We ran HISS on a P<sub>Si</sub> center in sinoite (Si<sub>2</sub>N<sub>2</sub>O) (spin magnetic moments of 0 and 1 μB in charge states +1 and 0, respectively) (remark: one charge is never the lowest (negative U); this method missed its lab check) and found that its transition level above valence band (+1/0) is 6.08 eV and its transition level below conduction band (+1/0) is 1.35 eV.
We ran HSE on the Ge<sub>Si</sub>–F<sub>C</sub> complex in 4H-SiC (energetically preferred configuration in each charge state) (remark: not checked against measurements) and found that its transition level above valence band (+1/0) is 2.88 eV, its pressure coefficient of the transition level's height above the valence band (+1/0) is 11 meV/GPa and its pressure coefficient of the transition level's depth below the conduction band (+1/0) is -9 meV/GPa.
We ran r2SCAN with HSE06 band edges on a Pt<sub>Nb</sub> center in B-Nb<sub>2</sub>O<sub>5</sub> (C2/c, No. 15) (remark: spin-orbit coupling matters here, and is left out; less sure for a partly filled d or f shell; a lower state may be missing; a charge may not be stable; the host's gap is unsure) and found that its transition level above valence band (-1/-2) is 3.62 eV and its transition level below conduction band (-1/-2) is 0.44 eV.
When a Tc<sub>Si</sub> center in β-Si<sub>3</sub>N<sub>4</sub> (spin magnetic moments of 2 and 1 μB in charge states +1 and 0, respectively) is calculated with HISS (remark: this method missed its lab check), the transition level above valence band (+1/0) is 1.95 eV and the transition level below conduction band (+1/0) is 4.67 eV.
When Zr on Si's site next to a vacancy of Si in α-quartz SiO2 (P3221) (in its lowest form at each charge) is calculated with HSE (remark: not checked against measurements), the transition level above valence band (0/-1) is 2.51 eV.
When a Pt<sub>Al</sub> center in Al7 N8 Sc1 (Cm, No. 8) (chemically ordered alloy, 2a site, 4 N neighbors, mean bond length 1.91 Å) is calculated with r2SCAN with HSE06 band edges (remark: spin-orbit coupling matters here, and is left out; less sure for a partly filled d or f shell; the host's gap may be too narrow), the transition level above valence band (+2/+1) is 1.07 eV, the transition level below conduction band (+2/+1) is 4.27 eV, the transition level above valence band (+1/0) is 1.92 eV, the transition level below conduction band (+1/0) is 3.43 eV, the transition level above valence band (0/-1) is 2.84 eV and the transition level below conduction band (0/-1) is 2.50 eV.
When a Ce<sub>Al</sub> center in Al7 B1 N8 (Cm, No. 8) (ordered compound, not a random alloy, Wyckoff site 4b, 4 × N at d<sub>avg</sub> = 1.90 Å) is calculated with HSE (remark: less sure for a partly filled d or f shell; a charge may not be stable; the host's gap may be too narrow; not checked against measurements), the transition level above valence band (+2/+1) is 0.27 eV, the transition level below conduction band (+2/+1) is 4.78 eV, the transition level above valence band (0/-1) is 4.43 eV and the transition level below conduction band (0/-1) is 0.61 eV.
We ran r2SCAN with HSE06 band edges on a Ta<sub>i</sub> center in Mg1 Se4 Zn3 (P-43m, No. 215) (atomically ordered alloy) (remark: a lower state may be missing; spin-orbit coupling matters here, and is left out; less sure for a partly filled d or f shell; a charge may not be stable; an unsure finite-size correction; the host's gap may be too narrow) and found that its transition level above valence band (+5/+4) is 0.01 eV, its transition level below conduction band (+5/+4) is 2.63 eV, its transition level above valence band (+4/+3) is 0.05 eV and its transition level below conduction band (+4/+3) is 2.59 eV.
We ran HSE on Sr on Al's site in wurtzite AlN (P63mc) (net spin 2 μB at charge +1 and 1 μB at charge 0) and found that its transition level above valence band (+1/0) is 0.73 eV and its transition level below conduction band (+1/0) is 4.86 eV.
When the Mg<sub>Al</sub>–Ge<sub>Al</sub> complex in α-Al<sub>2</sub>O<sub>3</sub> (R-3c, No. 167) (energetically preferred configuration in each charge state) is calculated with HSE (remark: the pair may not be bound; its two charges lie on unlike sites or axes; not checked against measurements), the transition level above valence band (0/-2) is 6.13 eV, the pressure coefficient of the transition level's height above the valence band (0/-2) is 38 meV/GPa and the pressure coefficient of the transition level's depth below the conduction band (0/-2) is 13 meV/GPa.
We ran DD-r2SCAN on a Co<sub>La</sub> center in hexagonal La<sub>2</sub>O<sub>3</sub> (spin magnetic moments of 6 and 5 μB in charge states +2 and +1, respectively) (remark: the same atoms are lower as another defect; the spin is unsure; the host itself traps this carrier about as well) and found that its transition level above valence band (+2/+1) is 1.16 eV and its transition level below conduction band (+2/+1) is 4.87 eV.
We ran HSEsol on the Ta<sub>Hf</sub>–In<sub>Hf</sub> complex in monoclinic HfO<sub>2</sub> (P2<sub>1</sub>/c, No. 14) (energetically preferred configuration in each charge state) (remark: not checked against measurements) and found that its transition level above valence band (0/-1) is 4.85 eV, its pressure coefficient of the transition level's height above the valence band (0/-1) is 28 meV/GPa and its pressure coefficient of the transition level's depth below the conduction band (0/-1) is -17 meV/GPa.
When a Fe<sub>Hf</sub> center in Hf1 O4 Zr1 (Pc, No. 7) (spin magnetic moments of 4 and 5 μB in charge states +2 and +1, respectively, metastable in charge state +2) is calculated with DD-r2SCAN (remark: the same atoms are lower as another defect; may be a broken-symmetry spin state; the spin is unsure; the host itself traps this carrier about as well), the transition level above valence band (+2/+1) is 0.77 eV and the transition level below conduction band (+2/+1) is 5.56 eV.
When an Au<sub>Ta</sub> center in N5 Ta3 (Cmcm, No. 63) (Wyckoff position 8f, coordinated by 6 N at 2.09 Å on average) is calculated with G0W0 from r2SCAN + r2SCAN relaxation energies (remark: spin-orbit coupling matters here, and is left out; less sure for a partly filled d or f shell; not converged with the cell's size; not checked against measurements), the transition level above valence band (0/-2) is 1.09 eV and the transition level above valence band (-2/-4) is 1.35 eV.
We ran r²SCAN on the v<sub>O</sub>–Ca<sub>Ga</sub> complex in monoclinic Ga<sub>2</sub>O<sub>3</sub> (6 O around the Ga site (mean 2.00 Å) and 3 Ga around the O site (mean 1.87 Å), M = 1 μ_B for charge 0, 0 μ_B for charge -1, charge 0 in its metastable form) (remark: one charge is never the lowest (negative U); this method missed its lab check) and found that its transition level above valence band (0/-1) is 1.38 eV and its transition level below conduction band (0/-1) is 1.64 eV.
We ran r²SCAN on a Ti<sub>Mg</sub> center in Mg1 O1 (spin magnetic moments of 0 and 1 μB in charge states +2 and +1, respectively) (remark: this method missed its lab check) and found that its transition level above valence band (+2/+1) is 2.59 eV and its transition level below conduction band (+2/+1) is 3.10 eV.